{"compound": "NaCl-type MgO with 2 Be substituted for Mg per 16 formula units", "system": "lowest arrangement found, stress-free, space group Cc, pseudocubic axes a ≤ b ≤ c, single domain at 0 K and fixed strain", "method": "DFT-PBEsol", "remark": "not checked against measurements; r2SCAN+rVV10 misses the rise in permittivity seen in real (Be,Mg)O films", "permittivity between fields of ±1 MV/cm (along b)": 10.4, "polarization induced by 1 MV/cm (along b) [μC/cm²]": 0.83, "energy density stored at 1 MV/cm (along b) [J/cm³]": 0.41}
{"compound": "La3Sn7", "space_group": "Cmmm", "system": "r2SCAN structure, axes a < c < b", "method": "LAK + Boltzmann transport with a constant mean free path", "remark": "the same calculation in r2SCAN missed its lab check", "ordinary weak-field Hall coefficient at 295 K (negative if electron-like) (field along a) [×10⁻¹⁰ m³/C]": 3.05, "ordinary weak-field Hall coefficient at 295 K (negative if electron-like) (field along b) [×10⁻¹⁰ m³/C]": -7.16, "ordinary weak-field Hall coefficient at 295 K (negative if electron-like) (field along c) [×10⁻¹⁰ m³/C]": 8.90, "ordinary weak-field Hall coefficient at 295 K (negative if electron-like) (averaged over directions) [×10⁻¹⁰ m³/C]": 1.60}
{"compound": "first transition state in the aqueous cleavage of the Zr-O bond of Zr(OH)3-OSi(OH)3 (a cluster model of a silicate of Zr) by H2O2 (keeping its O-O bond)", "system": "3 further explicit waters, etchant at 1 mol/L, a path on which the metal first binds the new group; at this point: Zr-O forms", "method": "B3LYP-D4/C-PCM", "Zr-O distance (bond to the leaving group) [Å]": 2.005, "magnitude of the imaginary frequency [cm-1]": 90, "Zr-O distance (forming bond) [Å]": 3.045, "angle between the forming bond and the bond to the leaving group [degrees]": 83}
{"compound": "initially bare CoSi2(111), ending in a Si-Co-Si trilayer, after adsorbing 8.2 H per nm²", "system": "1.10 nm² cell", "method": "r2SCAN+rVV10", "remark": "from a provisional projection", "mean H-Co ICOHP (added H bonded to 1 Co and 1 Si) [eV]": -1.68, "mean H-Co bond order ICOBI (added H bonded to 1 Co and 1 Si)": 0.24, "mean H-Si ICOHP (added H bonded to 1 Co and 1 Si) [eV]": -3.64, "mean H-Si bond order ICOBI (added H bonded to 1 Co and 1 Si)": 0.47}
{"compound": "otherwise H-covered Si(001)-2×1", "system": "band of the Ge-H stretch of GeH2 bonded to two Si (the lower in wavenumber of 2 such; one mode per cell) at the reacting site before the step Cl* + H* → HCl(g) (with both atoms from the first of two neighbouring top atoms that aren't dimerised (SiH-Cl and GeH-H); each site atom also has an outer H), 2.4 nm² cell", "method": "r2SCAN+rVV10", "mean length of the stretching bonds [Å]": 1.539, "Cartesian force constant between the bond's two atoms (along the bond) [eV/Å²]": 14.8}
{"compound": "Mg2Sr Laves phase", "system": "geometry optimized at the r²SCAN level", "method": "r2SCAN + Boltzmann transport with a constant mean free path", "remark": "this method missed its lab check", "ordinary weak-field Hall coefficient at 295 K (negative if electron-like) (field along a) [×10⁻¹⁰ m³/C]": 10.5, "ordinary weak-field Hall coefficient at 295 K (negative if electron-like) (field along c) [×10⁻¹⁰ m³/C]": 2.53, "ordinary weak-field Hall coefficient at 295 K (negative if electron-like) (averaged over directions) [×10⁻¹⁰ m³/C]": 7.85}
{"compound": "free-standing (112) slab of tetragonal (P42/nmc) Hf0.5Zr0.5O2 with 8 cation layers", "system": "indices based on a 3.6 × 3.6 × 5.2 Å unit cell, layered Hf/Zr ordering, 3 adsorbed H2O per face, 37 Å² surface cell", "method": "r2SCAN on r2SCAN+rVV10 geometries", "remark": "not checked against measurements", "energy of the crystal that it was cut from relative to the bulk monoclinic (P21/c) phase [meV per cation]": 114.1}
{"compound": "hydrogenated amorphous silicon, with 10% H (modelled as H12Si108)", "system": "reaction Si-Si + H2O → Si-OH + H-Si of one molecule with one Si-Si bond, at one 2.34 Å bond picked as typical, with the attacked Si bonded to 4 Si, and the leaving Si to 4 Si at angles of 106°, 106° and 109° to the bond", "method": "r2SCAN+rVV10", "remark": "barely checked against measurements; a learned potential made the glass; other bonds change too; some cells of the glass have a lower form; probably about 0.2 eV too low, to judge by coupled cluster on molecules; the highest of 2 saddles; a higher saddle may lie on the way", "transition-state energy (relative to the free gas and the empty glass) [eV]": 1.97}
{"compound": "an interstitial H2 molecule in amorphous In-Ga-Zn oxide (In:Ga:Zn = 2:1:3)", "system": "Fermi level at the conduction band minimum, against H2 gas", "method": "HSE06 (relaxed in HSE06)", "remark": "a learned potential made the glass; not checked against measurements", "standard deviation over sites beside voids of the formation energy (charge 0, where H2 stays whole) [eV]": 0.16}
{"compound": "Ni3Sn-type Ni3Zr", "system": "geometry optimized at the r²SCAN level", "method": "LAK + Boltzmann transport with a constant relaxation time", "remark": "the same calculation in r2SCAN missed its lab check on Hall coefficients for a constant mean free path; a component's sign depends on the scattering that is assumed; so anisotropic that a polycrystal's value can lie far from the mean", "ordinary weak-field Hall coefficient at 295 K (negative if electron-like) (field along a) [×10⁻¹⁰ m³/C]": 24.5, "ordinary weak-field Hall coefficient at 295 K (negative if electron-like) (field along c) [×10⁻¹⁰ m³/C]": 65.4, "ordinary weak-field Hall coefficient at 295 K (negative if electron-like) (averaged over directions) [×10⁻¹⁰ m³/C]": 38.1}
{"compound": "amorphous In-Ga-Zn-O (In:Ga:Zn = 2:1:2)", "system": "O atom (neighbours Zn at 1.92 Å (which has 4 O), Zn at 2.01 Å (5 O), In at 2.06 Å (4 O), Zn at 2.07 Å (5 O)), melt-quench model no. 1, without defects, 1 eV smearing, energy calibration from the experimental ZnO peak position", "method": "r2SCAN with half a core hole", "remark": "such values missed their lab check; a learned potential made the glass", "onset of the O K-edge absorption (where the cross-section reaches 0.25 Mb) [eV]": 531.68, "centroid of the O K-edge absorption (over 528 to 548 eV) [eV]": 538.89, "peak energy of the O K-edge absorption (1st of 3 peaks) [eV]": 537.3, "peak energy of the O K-edge absorption (2nd of 3 peaks) [eV]": 543.8, "peak energy of the O K-edge absorption (3rd of 3 peaks) [eV]": 546.4}
{"compound": "germanium-doped InAs (F-43m) with a dopant concentration of 2.8×10²⁰ atoms/cm³ (1.56% of the arsenic replaced)", "system": "periodically arranged neutral impurities, cell dimensions from r2SCAN+rVV10 for the undoped crystal, no spin-orbit interaction", "method": "TASK on r2SCAN geometries", "remark": "not checked against measurements", "Fermi level below the valence band edge (undoped host with as many holes in jellium) [eV]": 0.119}
{"compound": "gaseous benzotriazole", "method": "binary-encounter-Bethe (BEB) theory on Hartree-Fock orbitals with an ωB97M-V threshold", "remark": "not checked against measurements", "electron energy at the peak of the ionization cross section [eV]": 80}
{"compound": "a-InGaZnO4 (cooling rate 3 K/ps)", "system": "Zn atom (with a share of the trapped electrons; neighbours O at 2.08, 2.09 and 2.12 Å; nearest metal Ga at 2.38 Å; 4.52 Å from the defect) at interstitial H (charge -1; as a hydroxyl; nearest metals Zn at 2.5 Å, Ga at 2.7 Å, Ga at 2.8 Å, Zn at 2.8 Å and In at 2.9 Å)", "method": "DFT (r2SCAN)", "remark": "a learned potential made the glass; metals trap two of the electrons, and in HSE06 such forms are almost never as stable as charge +1", "gain of s electrons in the atom's sphere (relative to the same atom without the defect)": 0.08}
{"compound": "Ge–Si oxidation by HO2⁻(aq) in SiGe modeled as the GeH2(SiH3)-SiH3 cluster", "system": "oxidation via a stepwise pathway, no additional explicit solvent water, etchant at 1 M", "method": "ωB97M-V/SMD//B3LYP-D4", "remark": "this method missed its lab check; with so few waters the separated reactants lie too high, so the etchant seems too reactive; ωB97M-V's barriers for Ge and SiGe are far above those from measured etch rates", "gas-phase electronic part of the Gibbs energy barrier at 25 °C [kJ/mol]": 36.6, "continuum solvation part of the Gibbs energy barrier at 25 °C [kJ/mol]": -1.3, "zero-point part of the Gibbs energy barrier at 25 °C [kJ/mol]": -3.0, "thermal enthalpy part of the Gibbs energy barrier at 25 °C [kJ/mol]": -1.1, "entropic (-TΔS) part of the Gibbs energy barrier at 25 °C [kJ/mol]": 4.0}
{"compound": "adsorbed AlF on Mo(110)", "method": "detailed balance with unit sticking on RPBE//rev-vdW-DF2", "remark": "the same calculation in rev-vdW-DF2 missed its lab check on binding energies", "log10 of the desorption rate constant in s⁻¹ (200 °C)": -8.2, "log10 of the desorption rate constant in s⁻¹ (300 °C)": -4.1, "log10 of the desorption rate constant in s⁻¹ (400 °C)": -1.3}